Simulation summary

fcc copper (322) with a clean, smooth surface, 1×1 surface unit cell
functional: r²SCAN + Boltzmann transport
remark: this method missed its lab check
diffuseness 1 - p of electron scattering (share of drift momentum lost, 0 if specular): 0.364
added resistivity times thickness per surface of a thick film (averaged over current directions): 4.26 μΩ cm nm
added resistivity times thickness per surface of a thick film (current along [01-1]): 3.23 μΩ cm nm
added resistivity times thickness per surface of a thick film (current along [4-3-3]): 5.29 μΩ cm nm
diffuseness 1 - p of electron scattering (share of drift momentum lost, 0 if specular) (before relaxation): 0.369
added resistivity times thickness per surface of a thick film (if it were fully diffuse): 11.72 μΩ cm nm

atomically flat, clean B20 CoSi (111) surface with Si termination, as-cut d_12 = 0.24 Å, second layer (Co), 1x1 surface unit cell
functional: LAK + Boltzmann transport
remark: the same calculation in r2SCAN missed its lab check on pure metals; leaves out conduction by topological surface states; a lower electronic state was found but not used
diffuseness 1 - p of electron scattering (share of drift momentum lost, 0 if specular): 0.457
added resistivity times thickness per surface of a thick film: 116.45 μΩ cm nm
diffuseness 1 - p of electron scattering (share of drift momentum lost, 0 if specular) (before relaxation): 0.460
added resistivity times thickness per surface of a thick film (if it were fully diffuse): 254.86 μΩ cm nm

thin melt-quenched Cu₂O film on fcc Cu(110), 39 atoms/nm² layer, averaged over 2 samples, 108 Å² surface cell
functional: LAK + Boltzmann transport
remark: the same calculation in r2SCAN missed its lab check; a learned potential made the layer
diffuseness 1 - p of electron scattering (share of drift momentum lost, 0 if specular): 0.635
added resistivity times thickness per surface of a thick film (averaged over current directions): 8.37 μΩ cm nm
added resistivity times thickness per surface of a thick film (current along [1-10]): 7.99 μΩ cm nm
added resistivity times thickness per surface of a thick film (current along [001]): 8.75 μΩ cm nm

L1_2-ordered Al₃Zr(111) with a single N adatom per supercell, periodic surface cell of 116 Å²
functional: PBEsol + Boltzmann transport
remark: the same calculation in r2SCAN missed its lab check on pure metals; a wider cell would probably scatter more
diffuseness 1 - p of electron scattering (share of drift momentum lost, 0 if specular): 0.605
added resistivity times thickness per surface of a thick film: 10.43 μΩ cm nm
diffuse-scattering cross-section per defect: 10.6 Å²
rise in resistivity times thickness over the clean surface's, scaled to one defect per nm²: 1.82 μΩ cm nm

Pnma Rh2Si(010) under a thin melt-quenched SiO2 layer, 37 atoms/nm² layer, averaged over 2 samples, 80 Å² surface cell
functional: PBEsol + Boltzmann transport
remark: the same calculation in r2SCAN missed its lab check on pure metals; a learned potential made the layer; a wider cell would probably scatter more
diffuseness 1 - p of electron scattering (share of drift momentum lost, 0 if specular): 0.646
added resistivity times thickness per surface of a thick film (averaged over current directions): 14.68 μΩ cm nm
added resistivity times thickness per surface of a thick film (current along [100]): 19.58 μΩ cm nm
added resistivity times thickness per surface of a thick film (current along [001]): 9.79 μΩ cm nm

CsCl-type IrAl(110) under a thin melt-quenched Ru layer, layer of 32 atoms per nm², mean of 2 samples, 101 Å² surface cell
functional: PBEsol + spin-orbit coupling + Boltzmann transport
remark: the same calculation in r2SCAN missed its lab check on pure metals; a learned potential made the layer; so thin a layer can crystallize, which makes the result depend on the cell; a wider cell would probably scatter more
diffuseness 1 - p of electron scattering (share of drift momentum lost, 0 if specular): 0.245
added resistivity times thickness per surface of a thick film (averaged over current directions): 10.65 μΩ cm nm
added resistivity times thickness per surface of a thick film (current along [001]): 3.98 μΩ cm nm
added resistivity times thickness per surface of a thick film (current along [1-10]): 17.14 μΩ cm nm

CsCl-type IrAl(110) with 7.9 O atoms per nm², deposited at random and annealed, mean of 2 samples, 101 Å² surface cell
functional: r²SCAN + Boltzmann transport
remark: this method missed its lab check on pure metals; a wider cell would probably scatter more
diffuseness 1 - p of electron scattering (share of drift momentum lost, 0 if specular): 0.435
added resistivity times thickness per surface of a thick film (averaged over current directions): 18.89 μΩ cm nm
added resistivity times thickness per surface of a thick film (current along [001]): 12.30 μΩ cm nm
added resistivity times thickness per surface of a thick film (current along [1-10]): 25.25 μΩ cm nm

Si-terminated fluorite NiSi2(111) under a monolayer of hexagonal BN, slab cut with (Ni) as the second layer, 0.78 Å beneath the top one, surface area per cell 151 Å²
functional: LAK + Boltzmann transport
remark: the same calculation in r2SCAN missed its lab check on pure metals
diffuseness 1 - p of electron scattering (share of drift momentum lost, 0 if specular): 0.510
added resistivity times thickness per surface of a thick film: 15.99 μΩ cm nm